DFT results

Formula & System & Method & Remark & Result \\
\hline
pair of neutral He and Tc atoms in vacuum & lowest potential curve found, separated-atom asymptote set to zero & scalar-relativistic r²SCAN & not checked against measurements; r2SCAN's free Tc atom has a configuration that isn't the lowest in CCSD(T) & interaction energy ΔE$_{int}$ at 2 Å 0.557 eV; interaction energy ΔE$_{int}$ at 2.2 Å 0.333 eV; interaction energy ΔE$_{int}$ at 2.4 Å 0.206 eV; interaction energy ΔE$_{int}$ at 2.6 Å 0.129 eV \\
Si(111), with one H on each top Si atom & etch step (*Si)3Si(OH) + HF(g) → (*Si)2SiF(OH) + *SiH (HF breaking the Si-Si back bond), 1.15 nm² cell & RPBE//r²SCAN+rVV10 & r2SCAN+rVV10 missed its lab check on barriers & E$_a$ (from the adsorbed state) 2.01 eV; transition-state energy relative to the separated reactants 1.79 eV; reverse activation energy 1.78 eV \\
amorphous InGaZnO4 (cooled at 270 K/ps) & Ga atom (bonded to 5 O at 1.81 to 2.12 Å), defect-free, quenched sample 5 & LAK on r²SCAN geometries & such values missed their lab check; a learned potential made the glass & C_Q(⁷¹Ga) -22.4 MHz \\
clean (110) facet of W & (cyclopentadienyl)tris(dimethylamido)hafnium adsorbed on a full inhibitor layer of hexafluoroacetylacetone (enol) (bound by Hhfac → C5HO2F6* + ½ H2; 2.0 per nm²), lateral cell area 1.48 nm², under 10 Pa of gas & transition-state theory on r²SCAN+rVV10 & not checked against measurements; with estimated vibrations & log10 of the fractional coverage of physisorbed or chemisorbed intact molecules in equilibrium with the gas at 250 °C, not counting reactions -5.9 \\
OH-terminated amorphous SiO$_2$ (4.1 OH nm⁻²) & reaction C5H13O2Si* + H* → C3H8 + C2H6O2Si* at a full inhibitor layer of trimethoxy(propyl)silane (bound by Si(nPr)(OMe)3 + H* → SiC5H13O2* + CH4O; 2.8 per nm²), simulation cell cross-section 1.45 nm² & transition-state theory on optB88-vdW//r²SCAN+rVV10 & r2SCAN+rVV10 missed its lab check on layers' densities and losses; a higher saddle may lie on the way; one patch of a glass that a learned potential made; the loss may only thin the layer; the slab has a lower form & log₁₀ of the net reaction rate per surface site (s⁻¹) at 150 °C, side reactions ignored -17.7; log₁₀ of the net reaction rate per surface site (s⁻¹) at 250 °C, side reactions ignored -11.9; log₁₀ of the net reaction rate per surface site (s⁻¹) at 350 °C, side reactions ignored -8.0; log₁₀ of the net reaction rate per surface site (s⁻¹) at 450 °C, side reactions ignored -5.1 \\
amorphous SiBCN with 8 at.% H (Si$_{28}$B$_{24}$N$_{54}$C$_8$H$_{10}$ model) & reaction B-C + H2 → B-H + H-C of one molecule with one B-C bond, attack on B (linked to 2 N, 1 C) with C leaving (linked to 2 B, 2 Si, at 108°/113°/114° to the breaking bond), for one representative linkage of 1.57 Å & PBE0-D3(BJ) on r²SCAN+rVV10 geometries & barely checked against measurements; the glass is a bond-switching model; other bonds change too; this glass's gap and easiest reactions may be those of defects; probably about 0.2 eV too low, to judge by coupled cluster on molecules & transition state energy E$_{TS}$ (referenced to the free gas and pristine glass) 1.84 eV; activation energy E$_a$ from the lowest-energy pre-reaction state at the bond 1.56 eV \\
the gas-phase reaction Al(CH3CH(CH2)CH3)2(CH3) → Al(CH3CH(CH2)CH3)2 + CH3 & - & ωB97M-V//PBE0-D3(BJ) & not checked against measurements & enthalpy of reaction at 298 K 358.1 kJ mol⁻¹ \\
amorphous Si3N4 with 4.3 NH2 and 4.3 NH per nm² & reaction [C4H7O2]* + Ru(EtCp)2 → EtCp* + [C4H7O2]Ru(EtCp) (Ru(EtCp)2 = bis(ethylcyclopentadienyl)ruthenium) at a full inhibitor layer of butanoic acid (bound by nPrCOOH + NH2* → C4H7O2* + NH3; 4.3 per nm²), 1.16 nm² cell, gas at 10 Pa & transition-state theory on optB88-vdW//r²SCAN+rVV10 & not checked against measurements; from a constrained structure, not a true saddle; its edge-sharing tetrahedra may be unusually reactive; one patch of a glass that a learned potential made; the slab has a lower form; with estimated vibrations & log k (base 10, k in s⁻¹) for the surface reaction from the adsorbed state at 250 °C -66.6 \\
amorphous Al2O3 with 7.2 OH per nm² & tetrakis(dimethylamido)molybdenum adsorbed on a full inhibitor layer of acetylacetone (enol) (bound by Hacac + OH* → C5H7O2* + H2O; 3.6 per nm²), less one molecule per cell,, 1.11 nm² cell & transition-state theory on HSE06-D3(BJ)//r²SCAN+rVV10 & not checked against measurements; one patch of a glass that a learned potential made; the slab has a lower form; with estimated vibrations & Arrhenius E$_{des}$ for intact molecular desorption at 250 °C 0.68 eV; lg(k$_{des}$/s⁻¹), molecular desorption, T = 150 °C 10.6; lg(k$_{des}$/s⁻¹), molecular desorption, T = 250 °C 12.1 \\
an adlayer of acac on Si-terminated PtSi(011) (axes b < a < c) & 1.58 nm² cell, acac: acetylacetonate & r²SCAN+rVV10//rev-vdW-DF2 & not checked against measurements; may be too high, as it was run without spin & Ē_f per adsorbate (θ = 0.6 nm⁻², zero of energy: CH$_4$(g), H$_2$O(g), H$_2$(g)) 3.68 eV; Ē_f per adsorbate (θ = 3.8 nm⁻², zero of energy: CH$_4$(g), H$_2$O(g), H$_2$(g)) 4.31 eV; Ē_f per adsorbate (θ = 4.4 nm⁻², zero of energy: CH$_4$(g), H$_2$O(g), H$_2$(g)) 4.56 eV \\
polar orthorhombic (Pca21) ZrO$_2$ with Pb on 3.12% of the cation sites and compensating vacancies on 1.56% of the O sites & 0 GPa, Zr$_{31}$PbO$_{63}$ quasirandom supercell, single configuration, single domain, 1-axis on the long axis, 3-axis on the polarization vector as defined from cubic fluorite & r²SCAN+rVV10 & not checked against measurements & elastic stiffness constant C$_{44}$ 84 GPa; elastic stiffness constant C$_{55}$ 84 GPa; elastic stiffness constant C$_{66}$ 115 GPa \\
gaseous Cu(acac)(PF3)⁺ & doublet, cation of: (acetylacetonato)(trifluorophosphine)copper & ωB97X-D3(BJ) & - & Cu(center)–O(ligand) distance 2.037 Å; Cu–P interatomic distance 2.159 Å; bond angle ∠(O–Cu–O) 89 deg; O–Cu–P angle 136 deg \\
Cu substituting for Al at the Σ3 (112)[1-10] symmetric tilt grain boundary in CsCl-type NiAl & substituting for Al 1.3 Å from the boundary plane, one solute atom per 0.80 nm² & r2SCAN meta-GGA & not checked against measurements & energy of the segregated solute minus that of the solute on a substitutional site in bulk NiAl -0.35 eV \\
BH$_2$OH adsorbed on the Ru(0001) surface & - & r²SCAN+rVV10//rev-vdW-DF2 & the same calculation in rev-vdW-DF2 missed its lab check & E$_{ad}$ (negative = bound) -2.51 eV; formation energy referenced to gas-phase BH$_3$, H$_2$O and H$_2$ -3.92 eV \\
the reaction CH3CH2CHC* → CH3CHCHC* + H* on Al-terminated θ-CuAl2(001) & - & harmonic transition-state theory on rev-vdW-DF2 & this method missed its lab check on barriers & log10 of the forward rate coefficient in s⁻¹ at 200 °C 4.6; log10 of the forward rate coefficient in s⁻¹ at 300 °C 6.1; log10 of the forward rate coefficient in s⁻¹ at 400 °C 7.1; common logarithm of the rate constant of the back reaction in s⁻¹ per site, at 300 °C and unit coverages 7.1 \\
cubic SrTiO$_3$ & P substitutional on O & r²SCAN with HSE06 band edges & this method missed its lab check on levels & ZPL for capture of a valence-band hole (initial charge state -1) 2.31 eV; reorganization energy for hole capture by the q = -1 defect 0.78 eV; average phonon energy for hole capture in charge state -1 62 meV; Huang–Rhys factor S (lower bound, hole capture, q = -1) 12.5; classical barrier height E$_b$ for nonradiative h⁺ capture at q = -1 0.76 eV; 300 K emission peak width (FWHM) for capture of a VBM hole by the -1 charge state 0.57 eV \\